Calculated properties

r2SCAN gives oxygen vacancy near the a-HfO2/a-Al2O3 interface (interface 1, depth 4.1 Å into a-HfO2, 3 hafnium neighbors) (remark: one site in one model; the glass itself may hold the carrier; the same calculation in HSE06 missed its lab check) a thermodynamic charge-state transition energy (0/-1) measured from the valence band top of amorphous HfO2 of 4.11 eV and a thermodynamic charge-state transition energy (-1/-2) measured from the valence band top of amorphous HfO2 of 4.31 eV.

PBEsol on HSE06 geometries gives the (Sb_Si–Au_Si) defect complex in diamond cubic Si (charge 0, spin 1, about C3v symmetry, nucleus: Au with 3 Si at 2.39 to 2.40 Å and 1 Sb at 2.62 Å, part of the defect and with the most spin) (remark: transition-metal guests' couplings missed their lab check; the ground state is unsure; the orbital term is left out, and may be large) an A_iso(¹⁹⁷Au) of -17.8 MHz and a ¹⁹⁷Au anisotropic hyperfine coupling b (A∥ = a + 2b) of -8.79 MHz.

optB86b-vdW on r2SCAN geometries gives Mn migration by the vacancy mechanism in NbB2 (P6/mmm) (on Nb's site, paired with a vacancy of Nb) (remark: not checked against measurements; an upper bound; activation energies built on it missed their lab check) a barrier to migration parallel to the (001) plane of 5.07 eV, an Em (3D), upper bound of 7.10 eV and an E_saddle,max (solute hops) − E_min (solute–vacancy pair) of 2.01 eV.

HSE06-D3(BJ)//r2SCAN+rVV10 gives the etch step (*O)SiF3 + CHF3(g) → *OCHF2 + SiF4(g) (CHF3 breaking the last Si-O back bond; once the site has reacted with 2 HF) on a-SiO2 with 4.1 surface OH sites per nm² (Si site, reactant r(Si-F) = 1.56, 1.57, 1.57 Å and r(Si-O) = 1.60 Å, rupture of the 1.60 Å bond, A_cell = 1.45 nm²) (remark: one patch of a glass that a learned potential made; one site of one small amorphous model; the surface is metastable, as it has a lower form) a calculated electronic band gap of the thin slab prior to the step, with surface states included of 7.52 eV, a pre-reaction highest occupied energy level of the slab with respect to vacuum of -9.15 eV, a lowest unoccupied level of the slab relative to the vacuum level before reaction of -1.62 eV, a calculated band gap Eg of the thin slab after reaction (surface states included, any gas-phase product removed) of 7.36 eV, a highest occupied energy level of the slab relative to vacuum after the reaction step and removal of any gaseous product of -9.02 eV and a bottom of the slab's unoccupied states relative to vacuum at the end of the step, with any evolved gas removed of -1.66 eV.